Computed values

formula	symmetry	functional	CBM effective mass [m0]
Fe4NiZnO8	R3m	r2SCAN+U	1.50
SnCuYSe3	P2_1/m	r2SCAN	0.56
BaH2At	Fmmm	r2SCAN+rVV10	0.63
SnCa3Se4	P4/mmm	r2SCAN+rVV10	0.14
RbGeH2	C2	r2SCAN+rVV10	0.43
(C2H10N2)(C4H2O4)	P-1	r2SCAN+rVV10	4.00
CuScSnTe3	Cmcm	r2SCAN+rVV10	0.42
Al2AgRbBr8	P-3	r2SCAN+rVV10	0.37
Pd2NaS3	P-3m1	r2SCAN	0.55
PuPaRb2O6	P4/mmm	r2SCAN	7.90
MnZn2K2S4	C2/m	r2SCAN	2.20
PtCs3O2	Pnnm	r2SCAN+rVV10	6.80
MgHfO3	Pnma	r2SCAN	1.20
UPaLi2O6	R-3	r2SCAN	6.40
K4IBr3	Pm-3m	r2SCAN+rVV10	0.38
ScBi3S6	R-3	r2SCAN+rVV10	0.57
K2RbOI	P4/mmm	r2SCAN+rVV10	0.36
CdCuNaS2	P3m1	r2SCAN	0.20
AuRb3H4	Pmmn	r2SCAN	0.47
InLa3S6	P2_12_12	r2SCAN	0.68
C16H10S2	P-1	r2SCAN+rVV10	2.40
MgVSi2O6	C2/c	r2SCAN+U	0.48
Pu3MnBa4O12	Fmm2	r2SCAN	34.00
Mo2K3Cl9	P6_3/m	r2SCAN+U+rVV10	2.80
CuNd2RbS4	Cmcm	r2SCAN	0.64
Zn4(C2O4)(PO4)2·2H2O	P21/c	r2SCAN+rVV10	9.40
AlAsO3	R-3	r2SCAN+rVV10	1.50
BaYGaS4	P21/m	r2SCAN+rVV10	0.65
Ag2TlPO4	I222	r2SCAN	0.59
LiPSe2	Cc	r2SCAN	0.44
AlFeCoS4	P4_122	r2SCAN	5.00
B20 RuSi	-	r2SCAN	1.50